Computed values

YF3(010) slab, ligand transfer F* + AlCl(CH3)2 → Cl* + AlF(CH3)2, which hands Cl to a top Y atom (originally bonded to 8 F), 1.66 nm² cell by transition-state theory on HSE06-D3(BJ)//r2SCAN+rVV10 (remark: r2SCAN+rVV10 missed its lab check on barriers; a higher saddle may lie on the way; a lower path may exist; the products lie above the transition state) => log10 of the rate constant of crossing the barrier in s⁻¹ (from the adsorbed state, 150 °C) 8.2, log10 of the rate constant of crossing the barrier in s⁻¹ (from the adsorbed state, 250 °C) 9.0, log10 of the rate constant of crossing the barrier in s⁻¹ (from the adsorbed state, 350 °C) 9.6
(101) face of α-cristobalite (SiO2) bearing 4.9 single silanols (≡Si–OH) per square nanometre, reaction O-SiH(NMe2)2* + OH → O-SiH(NMe2)(OH)* + NMe2 (ligand's substitution by a radical; following O-H* + SiH(NMe2)3 → O-SiH(NMe2)2* + HNMe2; the grafted Si is bonded to one O of the surface), 1.63 nm² cell by transition-state theory on HSE06-D3(BJ)//r2SCAN+rVV10 (remark: not checked against measurements; a higher saddle may lie on the way; an electron probably moves, or a bond changes, on adsorption; the products lie above the transition state; the surface has already gained unpaired spins) => log10 of the rate constant of crossing the barrier in s⁻¹ (from the adsorbed state, 100 °C) 9.9, log10 of the rate constant of crossing the barrier in s⁻¹ (from the adsorbed state, 200 °C) 10.6, log10 of the rate constant of crossing the barrier in s⁻¹ (from the adsorbed state, 300 °C) 11.1, log10 of the rate constant of crossing the barrier in s⁻¹ (from the adsorbed state, 400 °C) 11.4
4H-SiC(0001), with one OH on each top Si atom, reaction O-H* + TiCl4 → O-TiCl3* + HCl (first ligand exchange), 0.98 nm² cell by transition-state theory on rev-vdW-DF2//r2SCAN+rVV10 (remark: r2SCAN+rVV10 missed its lab check on barriers; a higher saddle may lie on the way; on the hexagonally stacked one of this polytype's two terraces) => log10 of the rate constant of crossing the barrier in s⁻¹ (from the adsorbed state, 300 °C) 3.8, log10 of the rate constant of crossing the barrier in s⁻¹ (from the adsorbed state, 400 °C) 4.8
otherwise clean InSb(110) surface, reaction H* + H* → H2(g) (recombinative desorption) at two top atoms that face each other across a trough (In-H and Sb-H), 1.80 nm² cell by transition-state theory on RPBE//r2SCAN+rVV10 (remark: r2SCAN+rVV10 missed its lab check on barriers) => log10 of the rate constant of crossing the barrier in s⁻¹ (300 °C) 9.0, log10 of the rate constant of crossing the barrier in s⁻¹ (400 °C) 9.5, log10 of the rate constant of crossing the barrier in s⁻¹ (500 °C) 10.0
GaAs(100)-(2×2), ending in As dimers with one H each, etch step *Ga + *AsH + HCl(g) + H2O(g) → *Ga-Cl + *AsH-H + H2O(g) (HCl splitting its H-Cl bond over Ga and AsH, with H2O as the proton's relay), 1.28 nm² cell by transition-state theory on rev-vdW-DF2//r2SCAN+rVV10 (remark: not checked against measurements) => log10 of the rate constant of crossing the barrier in s⁻¹ (from the adsorbed state, 25 °C) -1.8, log10 of the rate constant of crossing the barrier in s⁻¹ (from the adsorbed state, 250 °C) 3.7, log10 of the rate constant of crossing the barrier in s⁻¹ (from the adsorbed state, 600 °C) 6.5
fluorinated rutile SnO2(110) (4.7 nm⁻² terminal F, 4.7 nm⁻² bridging F), etch step *SnF2 + *O + HF(g) + HF(g) → *SnF2-F + *O-H + HF(g) (HF splitting its H-F bond over SnF2 and O, with a second HF as the proton's relay), at a site with one Sn that starts bonded to O at 2.02, O at 2.02, O at 2.03, O at 2.03, F at 2.08 and F at 2.08 Å, 1.29 nm² cell by transition-state theory on r2SCAN+rVV10 (remark: not checked against measurements; sensitive to the slab's thickness; the products lie above the transition state) => log10 of the rate constant of crossing the barrier in s⁻¹ (from the adsorbed state, 25 °C) -6.6, log10 of the rate constant of crossing the barrier in s⁻¹ (from the adsorbed state, 250 °C) 1.1, log10 of the rate constant of crossing the barrier in s⁻¹ (from the adsorbed state, 600 °C) 5.1
Si(100)-(2×1), with one H on each dimer atom, reaction Si-H* + InEt3 → Si-InEt2* + C2H6 (ligand exchange on a hydrogen-ended surface), 1.18 nm² cell by transition-state theory on HSE06-D3(BJ)//r2SCAN+rVV10 with a ωB97M-V cluster correction (remark: not checked against measurements) => log10 of the rate constant of crossing the barrier in s⁻¹ (from the adsorbed state, 100 °C) -3.6, log10 of the rate constant of crossing the barrier in s⁻¹ (from the adsorbed state, 200 °C) -0.2, log10 of the rate constant of crossing the barrier in s⁻¹ (from the adsorbed state, 300 °C) 2.0, log10 of the rate constant of crossing the barrier in s⁻¹ (from the adsorbed state, 400 °C) 3.5
clean AlN(11-20), reaction Ga(C2H5)3(g) → Ga(C2H5)2* + C2H5* (dissociative adsorption; Ga(C2H5)2 goes to the N atom and C2H5 to the Al atom) at two bonded surface atoms (bare Al and bare N), 1.07 nm² cell by transition-state theory on rev-vdW-DF2//r2SCAN+rVV10 (remark: r2SCAN+rVV10 missed its lab check on barriers; a lower path may exist) => log10 of the rate constant of crossing the barrier in s⁻¹ (from the adsorbed state, 1100 °C) 11.3, log10 of the rate constant of crossing the barrier in s⁻¹ (from the adsorbed state, 1350 °C) 11.5, log10 of the rate constant of crossing the barrier in s⁻¹ (from the adsorbed state, 1600 °C) 11.7
OH-terminated amorphous Ta2O5 (4.7 OH/nm²), reaction O-Zr(NMe2)3* + H2O → O-Zr(NMe2)2(OH)* + HNMe2 (co-reactant's ligand exchange; following O-H* + Zr(NMe2)4 → O-Zr(NMe2)3* + HNMe2; the grafted Zr is bonded to two O and one OH of the surface), 1.27 nm² cell by transition-state theory on r2SCAN+rVV10 (remark: this method missed its lab check on barriers; a higher saddle may lie on the way; one patch of a glass that a learned potential made; the reference surface relaxed to a lower form; the starting fragment isn't quite the equation's) => log10 of the rate constant of crossing the barrier in s⁻¹ (from the adsorbed state, 300 °C) 5.3, log10 of the rate constant of crossing the barrier in s⁻¹ (from the adsorbed state, 400 °C) 6.3
otherwise hydrogen-covered germanium (110) surface, reaction PH2* + H* → PH* + H2(g) (elimination from an adsorbed fragment; the group's H leaves with the other site's H) at two bonded surface atoms (Ge-PH2 and Ge-H), 1.36 nm² cell by transition-state theory on HSE06-D3(BJ)//r2SCAN+rVV10 (remark: not checked against measurements) => log10 of the rate constant of crossing the barrier in s⁻¹ (300 °C) -4.3, log10 of the rate constant of crossing the barrier in s⁻¹ (400 °C) -1.6, log10 of the rate constant of crossing the barrier in s⁻¹ (500 °C) 0.5
hydroxylated m-HfO2(001) slab carrying 7.6 bridging OH groups per square nanometre, reaction O-H* + AlEt3 → O-AlEt2* + C2H6 (first ligand exchange), 1.06 nm² cell by transition-state theory on r2SCAN+rVV10 (remark: this method missed its lab check on barriers) => log10 of the rate constant of crossing the barrier in s⁻¹ (from the adsorbed state, 100 °C) 9.7, log10 of the rate constant of crossing the barrier in s⁻¹ (from the adsorbed state, 200 °C) 10.4, log10 of the rate constant of crossing the barrier in s⁻¹ (from the adsorbed state, 300 °C) 10.8, log10 of the rate constant of crossing the barrier in s⁻¹ (from the adsorbed state, 400 °C) 11.1
bare (111) facet of bixbyite-structured In2O3, ligand transfer O* + TaF5 → O-TaF4* + F*, which hands F to a top In atom (originally bonded to 5 O), 1.78 nm² cell by transition-state theory on RPBE//r2SCAN+rVV10 (remark: not checked against measurements; a higher saddle may lie on the way; the barrier may be largely the molecule's release from another site; the ligand ends on another atom) => log10 of the rate constant of crossing the barrier in s⁻¹ (from the adsorbed state, 150 °C) 6.0, log10 of the rate constant of crossing the barrier in s⁻¹ (from the adsorbed state, 250 °C) 7.4, log10 of the rate constant of crossing the barrier in s⁻¹ (from the adsorbed state, 350 °C) 8.4
InAs(110) surface without adsorbates, reaction N2H4 → NHNH2* + H* (dissociative adsorption), 1.57 nm² cell by transition-state theory on RPBE//r2SCAN+rVV10 (remark: r2SCAN+rVV10 missed its lab check on barriers) => log10 of the rate constant of crossing the barrier in s⁻¹ (from the adsorbed state, 400 °C) -2.0
otherwise hydrogen-covered germanium (110) surface, reaction F* + H* → HF(g) (recombinative desorption) at two bonded surface atoms (Ge-F and Sn-H), 1.36 nm² cell by transition-state theory on r2SCAN+rVV10 (remark: this method missed its lab check on barriers) => log10 of the rate constant of crossing the barrier in s⁻¹ (300 °C) -3.5, log10 of the rate constant of crossing the barrier in s⁻¹ (400 °C) -1.1, log10 of the rate constant of crossing the barrier in s⁻¹ (500 °C) 0.8
Si0.5Ge0.5(100)-(2×1), with one H on each dimer atom, etch step (*GeH)(*Si)2Si(OH) + H2O(g) + H2O(g) → (*GeH)(*Si)Si(OH)2 + *SiH + H2O(g) (H2O breaking the Si-Si back bond, with a second H2O as the proton's relay), at the Si that starts bonded to O at 1.66, Si at 2.35, Si at 2.36 and Ge at 2.47 Å, whose 2.36 Å bond breaks, 1.22 nm² cell by transition-state theory on HSE06-D3(BJ)//r2SCAN+rVV10 with a ωB97M-V cluster correction (remark: r2SCAN+rVV10 missed its lab check on barriers; one random arrangement of the alloy) => log10 of the rate constant of crossing the barrier in s⁻¹ (from the adsorbed state, 25 °C) -15.2, log10 of the rate constant of crossing the barrier in s⁻¹ (from the adsorbed state, 250 °C) -4.1, log10 of the rate constant of crossing the barrier in s⁻¹ (from the adsorbed state, 600 °C) 1.8
fluorinated anatase TiO2(101) carrying 5.2 on-top (terminal) and 5.2 bridging F per square nanometre, etch step *TiF + *O + HF(g) + HF(g) → *TiF-F + *O-H + HF(g), where F is shared with Ti (HF splitting its H-F bond over TiF and O, with a second HF as the proton's relay), at a site with one Ti that starts bonded to O at 1.86, O at 1.93, O at 1.93, O at 1.96, O at 2.00 and F at 1.98 Å, 1.16 nm² cell by transition-state theory on HSE06-D3(BJ)//r2SCAN+rVV10 (remark: not checked against measurements; the products lie above the transition state) => log10 of the rate constant of crossing the barrier in s⁻¹ (from the adsorbed state, 25 °C) -8.1, log10 of the rate constant of crossing the barrier in s⁻¹ (from the adsorbed state, 250 °C) -0.3, log10 of the rate constant of crossing the barrier in s⁻¹ (from the adsorbed state, 600 °C) 3.7
m-ZrO2(-111) carrying 2.3 terminal OH/nm², 2.3 bridging OH/nm² and 2.3 H2O/nm², reaction O-H* + Ti(OiPr)4 → O-Ti(OiPr)3* + iPrOH (first ligand exchange), 1.33 nm² cell by transition-state theory on r2SCAN+rVV10 (remark: this method missed its lab check on barriers; the products lie above the transition state) => log10 of the rate constant of crossing the barrier in s⁻¹ (from the adsorbed state, 100 °C) 3.8, log10 of the rate constant of crossing the barrier in s⁻¹ (from the adsorbed state, 200 °C) 5.8, log10 of the rate constant of crossing the barrier in s⁻¹ (from the adsorbed state, 300 °C) 7.0, log10 of the rate constant of crossing the barrier in s⁻¹ (from the adsorbed state, 400 °C) 7.9
bare θ-TaN(0001), ending in Ta, etch step CHF3(g) → CF (on 3 Ta) + F (on 1 Ta) + F (on 3 Ta) + H (on 1 Ta), where that H hasn't left its own atom, but only leans on the surface (CHF3 breaking its C-F bond), 0.89 nm² cell by transition-state theory on r2SCAN+rVV10 (remark: not checked against measurements; a structure isn't fully relaxed; the surface is metastable, as it has a lower form) => log10 of the rate constant of crossing the barrier in s⁻¹ (from the adsorbed state, 25 °C) 2.8, log10 of the rate constant of crossing the barrier in s⁻¹ (from the adsorbed state, 250 °C) 7.1, log10 of the rate constant of crossing the barrier in s⁻¹ (from the adsorbed state, 600 °C) 9.5
β-ZrF4(100) with one added ZrF4 unit, ligand transfer F* + AlCl3 → Cl* + AlFCl2, which hands Cl to the added Zr atom (originally bonded to 6 F), 1.54 nm² cell by transition-state theory on r2SCAN+rVV10 (remark: this method missed its lab check on barriers; a lower path may exist; the products lie above the transition state) => log10 of the rate constant of crossing the barrier in s⁻¹ (from the adsorbed state, 150 °C) 2.3, log10 of the rate constant of crossing the barrier in s⁻¹ (from the adsorbed state, 250 °C) 4.0, log10 of the rate constant of crossing the barrier in s⁻¹ (from the adsorbed state, 350 °C) 5.2
β-Si3N4(0001) terminated with 6.0 NH2 and 6.0 NH groups per nm², reaction N-H* + AlBr3 → N-AlBr2* + HBr (first ligand exchange), 1.50 nm² cell by transition-state theory on HSE06-D3(BJ)//r2SCAN+rVV10 (remark: r2SCAN+rVV10 missed its lab check on barriers; a higher saddle may lie on the way; the products lie above the transition state; the saddle may be that of another motion) => log10 of the rate constant of crossing the barrier in s⁻¹ (from the adsorbed state, 100 °C) -4.6, log10 of the rate constant of crossing the barrier in s⁻¹ (from the adsorbed state, 200 °C) -0.8, log10 of the rate constant of crossing the barrier in s⁻¹ (from the adsorbed state, 300 °C) 1.8, log10 of the rate constant of crossing the barrier in s⁻¹ (from the adsorbed state, 400 °C) 3.6
hydroxylated α-Al2O3(0001) with 15.3 bridging OH per nm², reaction O-H* + Zr(OMe)4 → O-Zr(OMe)3* + MeOH (first ligand exchange), 1.37 nm² cell by transition-state theory on r2SCAN+rVV10 (remark: this method missed its lab check on barriers; the products lie above the transition state) => log10 of the rate constant of crossing the barrier in s⁻¹ (from the adsorbed state, 100 °C) 9.1, log10 of the rate constant of crossing the barrier in s⁻¹ (from the adsorbed state, 200 °C) 10.0, log10 of the rate constant of crossing the barrier in s⁻¹ (from the adsorbed state, 300 °C) 10.5, log10 of the rate constant of crossing the barrier in s⁻¹ (from the adsorbed state, 400 °C) 10.9
LaF3(0001) slab, ligand transfer F* + TaCl5 → Cl* + TaFCl4, which hands Cl to a top La atom (originally bonded to 9 F), 1.33 nm² cell by transition-state theory on HSE06-D3(BJ)//r2SCAN+rVV10 (remark: r2SCAN+rVV10 missed its lab check on barriers; a higher saddle may lie on the way; a lower path may exist; other bonds change too; the products lie above the transition state; the saddle may be that of another motion) => log10 of the rate constant of crossing the barrier in s⁻¹ (from the adsorbed state, 150 °C) 4.6, log10 of the rate constant of crossing the barrier in s⁻¹ (from the adsorbed state, 250 °C) 6.1, log10 of the rate constant of crossing the barrier in s⁻¹ (from the adsorbed state, 350 °C) 7.2
bare monoclinic WO3(001), reaction N2H4 → NHNH2* + H* (dissociative adsorption), 1.08 nm² cell by transition-state theory on r2SCAN+rVV10 (remark: this method missed its lab check on barriers; charge probably enters the slab's conduction band, so it's sensitive to the k-mesh and method) => log10 of the rate constant of crossing the barrier in s⁻¹ (from the adsorbed state, 100 °C) 0.5, log10 of the rate constant of crossing the barrier in s⁻¹ (from the adsorbed state, 200 °C) 3.1, log10 of the rate constant of crossing the barrier in s⁻¹ (from the adsorbed state, 300 °C) 4.8, log10 of the rate constant of crossing the barrier in s⁻¹ (from the adsorbed state, 400 °C) 6.0
hydroxylated wurtzite ZnO(0001) with 5.6×10¹⁴ cm⁻² bridging OH groups, reaction OH* + NH3 → NH2* + H2O (surface group's replacement), 1.08 nm² cell by transition-state theory on r2SCAN+rVV10 (remark: not checked against measurements; the polar slab has an unscreened field; the product isn't quite the equation's; the products lie above the transition state) => log10 of the rate constant of crossing the barrier in s⁻¹ (from the adsorbed state, 100 °C) 7.7, log10 of the rate constant of crossing the barrier in s⁻¹ (from the adsorbed state, 200 °C) 8.6, log10 of the rate constant of crossing the barrier in s⁻¹ (from the adsorbed state, 300 °C) 9.2, log10 of the rate constant of crossing the barrier in s⁻¹ (from the adsorbed state, 400 °C) 9.6
hydrogen-covered GaN(000-1), reaction AlCH3(g) + H* → AlH(CH3)* (insertion in a surface bond) at a surface N atom, H on three top atoms in four, 1.05 nm² cell by transition-state theory on rev-vdW-DF2//r2SCAN+rVV10 (remark: not checked against measurements) => log10 of the rate constant of crossing the barrier in s⁻¹ (from the adsorbed state, 700 °C) 9.7, log10 of the rate constant of crossing the barrier in s⁻¹ (from the adsorbed state, 900 °C) 10.4, log10 of the rate constant of crossing the barrier in s⁻¹ (from the adsorbed state, 1100 °C) 10.9
amorphous AlF3, ligand transfer F* + Hacac → acac* + HF, which hands acac to a top Al atom (originally bonded to 5 F), 1.39 nm² cell by transition-state theory on HSE06-D3(BJ)//r2SCAN+rVV10 (remark: r2SCAN+rVV10 missed its lab check on barriers; a higher saddle may lie on the way; a lower path may exist; one site of one small amorphous model; the barrier may be largely the molecule's release from another site; the products lie above the transition state) => log10 of the rate constant of crossing the barrier in s⁻¹ (from the adsorbed state, 150 °C) -4.5, log10 of the rate constant of crossing the barrier in s⁻¹ (from the adsorbed state, 250 °C) -1.0, log10 of the rate constant of crossing the barrier in s⁻¹ (from the adsorbed state, 350 °C) 1.3
clean (111) surface of Cu, reaction Cl* + SiH3* → SiH3Cl (ligand's removal by a reducing agent's fragment; following SiH3Cl → SiH3* + Cl*; the grafted Si is bonded to three Cu of the surface), 0.88 nm² cell by transition-state theory on r2SCAN+rVV10 (remark: not checked against measurements; a lower path may exist; the products lie above the transition state) => log10 of the rate constant of crossing the barrier in s⁻¹ (100 °C) -0.8, log10 of the rate constant of crossing the barrier in s⁻¹ (200 °C) 1.9, log10 of the rate constant of crossing the barrier in s⁻¹ (300 °C) 3.6, log10 of the rate constant of crossing the barrier in s⁻¹ (400 °C) 4.9
clean (001) surface of germanium with 2×1 periodicity, reaction AsH3(g) → AsH2* + H* (dissociative adsorption; AsH2 goes to the Ge atom and H to the P atom) at the two atoms of one dimer (bare Ge and bare P), 2.56 nm² cell by transition-state theory on r2SCAN+rVV10 (remark: this method missed its lab check on barriers; the adsorbed state is at another site) => log10 of the rate constant of crossing the barrier in s⁻¹ (from the adsorbed state, 300 °C) 5.6, log10 of the rate constant of crossing the barrier in s⁻¹ (from the adsorbed state, 400 °C) 6.7, log10 of the rate constant of crossing the barrier in s⁻¹ (from the adsorbed state, 500 °C) 7.5
bare Si0.75Ge0.25(001)-2×1 surface, epitaxially strained to silicon (−1.0%), reaction Sn (adatom) + Si (top layer) → Sn (top layer) + Si (adatom) (an adatom's exchange into the top layer), 2.36 nm² cell by transition-state theory on RPBE//r2SCAN+rVV10 (remark: not checked against measurements; a spin crossing wasn't calculated; its electronic state is in doubt; one random arrangement of the alloy; this method's largest rise lies between other states) => log10 of the rate constant of crossing the barrier in s⁻¹ (400 °C) 2.8, log10 of the rate constant of crossing the barrier in s⁻¹ (600 °C) 5.1, log10 of the rate constant of crossing the barrier in s⁻¹ (800 °C) 6.5, log10 of the rate constant of crossing the barrier in s⁻¹ (1000 °C) 7.5